Simulation summary

| Crystal | Symmetry | Method | Remark | Direct-transition absorption onset at α = 1 × 10⁴ cm⁻¹ [eV] | Calculated absorption onset energy minus bandgap [eV] | Direct-transition absorption onset at α = 10 × 10⁴ cm⁻¹ [eV] | Absorption coefficient at 589 nm from direct transitions [per μm] | Maximum theoretical PV efficiency for a 0.5-micrometer-thick absorber (direct absorption only) [%] |
|---|---|---|---|---|---|---|---|---|
| BaCaAl4O8 | Imm2 | r2SCAN shifted to the HSE06 gap | - | 6.89 | 0.54 | 7.47 | 0.00 | 0.0 |
| C6H4CuN4O2 | P212121, #19 | r2SCAN+rVV10 shifted to the HSE06 gap | - | 3.07 | 0.02 | 3.13 | 0.00 | 3.1 |
| CoLi5F8 | Cmmm, #65 | r2SCAN+U shifted to the HSE06 gap | - | 5.53 | 0.07 | 6.70 | 0.00 | 0.0 |
| BiI2F | Immm, #71 | r2SCAN+rVV10 shifted to the HSE06 gap | - | 3.15 | 0.13 | 3.35 | 0.00 | 2.9 |
| NiKP3O9 | R3, #146 | r2SCAN+U shifted to the HSE06 gap | - | 6.23 | 0.02 | 7.37 | 0.00 | 0.0 |
| CsTlB2H8 | R-3m, #166 | r2SCAN shifted to the HSE06 gap with spin–orbit coupling | - | 5.23 | 0.03 | 5.46 | 0.00 | 0.0 |
| Nd(HSeO3)(SeO3)·2H2O | P212121, #19 | r2SCAN+rVV10 shifted to the HSE06 gap | 4f levels left out | 6.26 | 0.10 | 6.31 | 0.00 | 0.0 |
| CrK4O4 | P-1, #2 | r2SCAN+U shifted to the HSE06 gap | - | 3.30 | 0.28 | 5.92 | 0.00 | 2.2 |
| C9H10AgNO2 | P21, #4 | r2SCAN+rVV10 shifted to the HSE06 gap | - | 4.91 | 0.11 | 5.17 | 0.00 | 0.0 |
| ordered Na0.5Li0.5YbF4 | Cmcm, #63 | r2SCAN shifted to the HSE06 gap | - | 6.68 | 0.03 | 13.77 | 0.00 | 0.0 |
| MgCd2P2O8 | P-1, #2 | r2SCAN shifted to the HSE06 gap | - | 5.59 | 0.74 | 6.58 | 0.00 | 0.0 |
| KTl2V3F12 | R-3m | r2SCAN+U shifted to the HSE06 gap | - | 3.47 | 0.35 | 6.99 | 0.00 | 1.1 |
| Lu2CsF7 | Cmmm, #65 | r2SCAN shifted to the HSE06 gap | - | 9.04 | 0.27 | 10.40 | 0.00 | 0.0 |
| LaBiGeO5 | Pbca | r2SCAN shifted to the HSE06 gap | - | 5.07 | 0.23 | 5.28 | 0.00 | 0.0 |
| TmGdRb2O4 | P-3m1, #164 | r2SCAN shifted to the HSE06 gap | 4f levels left out | 5.38 | 0.18 | 5.67 | 0.00 | 0.0 |
| SnMgCs2S4 | I-4, #82 | r2SCAN+rVV10 shifted to the HSE06 gap | - | 3.67 | 0.03 | 4.03 | 0.00 | 0.6 |
| SmYO2Br2 | P4mm | r2SCAN+rVV10 shifted to the HSE06 gap | 4f levels left out | 6.10 | 0.54 | 6.35 | 0.00 | 0.0 |
| Cs3TmP2O8 | P-3m1, #164 | r2SCAN shifted to the HSE06 gap | 4f levels left out | 7.26 | 0.57 | 7.60 | 0.00 | 0.0 |
| KSeCN | P21/c, #14 | r2SCAN+rVV10 shifted to the HSE06 gap | - | 5.12 | 0.17 | 5.32 | 0.00 | 0.0 |
| Cs(H3PO4)(H2PO4) | P21/c | r2SCAN shifted to the HSE06 gap | - | 8.53 | 1.08 | 9.31 | 0.00 | 0.0 |
| Mo2NiK2O8 | Cmce, #64 | r2SCAN+U shifted to the HSE06 gap | - | 4.78 | 0.01 | 4.96 | 0.00 | 0.0 |
| NpK2O2Cl4 | C2/m, #12 | r2SCAN+rVV10 shifted to the HSE06 gap | - | 4.36 | 1.12 | 4.45 | 0.00 | 0.0 |
| MgI2 | R-3m, #166 | r2SCAN+rVV10 shifted to the HSE06 gap | - | 4.95 | 0.74 | 5.58 | 0.00 | 0.0 |
| BiMgTaO5 | Pbca | r2SCAN shifted to the HSE06 gap | - | 4.62 | 0.29 | 4.84 | 0.00 | 0.0 |
| NbSrAsO6 | P312, #149 | r2SCAN shifted to the HSE06 gap | - | 4.56 | 0.54 | 5.11 | 0.00 | 0.0 |
| C14H22Cl4N2NiO10 | P-1, #2 | r2SCAN+rVV10 shifted to the HSE06 gap | - | 5.46 | 0.53 | 5.69 | 0.00 | 0.0 |
| C6H6AgClO4 | Cmcm, #63 | r2SCAN+rVV10 shifted to the HSE06 gap | - | 4.48 | 0.17 | 4.65 | 0.00 | 0.0 |
| ordered Sc0.125Ga0.875N | Cm, #8 | r2SCAN shifted to the HSE06 gap | - | 3.41 | 0.02 | 4.32 | 0.00 | 1.7 |
| ordered Ba0.5Ca0.5S | P4/nmm, #129 | r2SCAN+rVV10 shifted to the HSE06 gap | - | 3.21 | 0.17 | 3.83 | 0.00 | 2.7 |
| ZnBa2F6 | I4/mmm, #139 | r2SCAN shifted to the HSE06 gap | - | 8.16 | 0.82 | 8.49 | 0.00 | 0.0 |
| RhPdLiF6 | P-31c, #163 | r2SCAN shifted to the HSE06 gap | - | 3.40 | 0.01 | 3.41 | 0.00 | 1.7 |
| MnOF | Imma, #74 | r2SCAN+U shifted to the HSE06 gap | - | 3.67 | 0.41 | 3.83 | 0.00 | 0.7 |